Simulation summary

Crystal & Symmetry & System & Theory & Result & experimental value \\
\hline
GaP(0001) & R-3m & film thickness 6.3 Å & DFT-PBE & ionization energy 4.62 eV & GaP (F-43m): ionisation energy = 5.86 eV \\
beta-Si3N4(0001) & P6_3/m & film thickness 4.4 Å & LAK & CBM depth below vacuum 4.36 eV & Si3N4 (amorphous): electron affinity = 2.1 eV \\